* amorphous InGaZnO_x (In/Ga/Zn molar ratio 2/3/1), O atom (bonded to 1 In, 1 Ga and 1 Zn; 3.12 Å from the defect) at an O vacancy (charge 0; the missing O was bonded to 1 In and 2 Ga; nearest metals Ga at 1.6 Å, In at 1.7 Å, Ga at 2.8 Å, Ga at 3.2 Å and Ga at 3.6 Å): LAK on r²SCAN geometries (remark: such values missed their lab check; a learned potential made the glass; includes a lasting rearrangement of the glass) C_Q (e²qQ/h) of ¹⁷O 4.88 MHz
* orthorhombic NiSi (Pnma), defect pair of arsenic and off-center fluorine, each replacing one silicon atom,, structure type: MnP, supercell size: 96 sites: r2SCAN meta-GGA As–F distance in the lowest-energy configuration found 3.00 Å
* clean (110)-oriented tungsten surface, one impact of a neutral 50 eV Ar atom, projectile launched 75° from the normal, aimed to miss one top-layer tungsten atom by 1.83 Å and another by 1.43 Å, 0 K substrate: r²SCAN molecular dynamics (remark: the error in the total energy is over a tenth of the energy lost; one trajectory, not a mean) total kinetic energy of the atoms remaining at the end of the 217 fs trajectory 0.33 eV, rise in the system's potential energy when the run ends at 217 fs 0.24 eV, final energy loss to the surrounding solid through damping after 217 fs 0.11 eV
* Hf-site Zn near the a-HfO2/a-InGa3Zn2O8 interface, a-HfO2 side, 1.0 Å from interface 1, site with 5 O nearest neighbors: TASK (remark: one site in one model; the glass itself may hold the carrier; involves a charge at which the stack's own anions bond to each other; the same calculation in HSE06 missed its lab check) Fermi level above the amorphous InGa3Zn2O8 VBM at which charge states +1 and 0 have equal formation energy 0.60 eV
* wurtzite AlN (P6_3mc), complex formed by a magnesium dopant on an aluminum site and an aluminum vacancy (MgAl–VAl), charge 0, spin 1, about Cs symmetry, nucleus: N with 2 Al at 1.85 Å and 1 Mg at 2.02 Å, 3.5 Å from the atom with the most spin: HSE06 hybrid DFT (remark: the ground state is unsure; may be spin-contaminated) isotropic ¹⁴N hfcc -9.37 MHz, nitrogen-14 anisotropic hyperfine parameter (A∥ − a)/2 -17.8 MHz, ¹⁴N quadrupole coupling constant e²qQ/h 6.65 MHz, ηQ 0.18, integrated spin magnetization in the atom's Voronoi volume -0.806 electrons, s-projected spin magnetization within the atom's PAW sphere -0.017 electrons
* amorphous InGaO_x (In/Ga = 2/1), O atom (bonded to 3 In; 3.34 Å from the defect) at an O vacancy holding one H (charge +1; as H on metal; the missing O was bonded to 2 In and 1 Ga; nearest metals Ga at 2.0 Å, In at 2.1 Å, In at 2.2 Å, In at 3.4 Å and In at 3.6 Å): r2SCAN meta-GGA (remark: not checked against measurements; a learned potential made the glass; includes a lasting rearrangement of the glass; without the cell's charged background, about 0.2 eV higher per unit of positive charge; with the core hole its sign may differ) initial-state oxygen 1s core-electron binding energy minus its mean value in the film without defects -0.20 eV, O 1s binding energy shift in the initial-state approximation, relative to the same atom without the defect 0.14 eV
* (0001) face of beta-Si3N4 carrying 6.0 NH2 sites and 6.0 NH sites per nm², band of the Si-N stretch of NH2 bonded to Si (mixed with the motion of the slab's own bonds; the higher in wavenumber of 2 such; 2 modes per cell) at the reacting site before the step N-H* + N-Hf(NH2)3* → (N)2Hf(NH2)2* + NH3 (earlier: HfCl4 binds at N-H and loses Cl as HCl, then NH3 replaces the grafted group's Cl with NH2, releasing HCl (three times)), A_cell = 1.5 nm²: DFT (PBEsol) (remark: such values missed their lab check in r2SCAN+rVV10; less sure, as it couples to atoms that were held) intensity-weighted average harmonic wavenumber 835 cm-1
* tetragonal P4mm BaTiO3(001) ferroelectric capacitor with Rh(001) electrodes under short-circuit boundary conditions, film thickness 17 cation layers, ending in TiO2, Rh (fcc) electrodes matched to the film's in-plane lattice, ideal abrupt monodomain model: PBEsol in Quantum ESPRESSO on r²SCAN+rVV10 geometries (remark: not checked against measurements; carriers spilled into the film in r2SCAN+rVV10, so barriers and fields reflect a pinned band edge, not the interface) internal electric field along the film normal (positive along the polarization) -1.7 MV/cm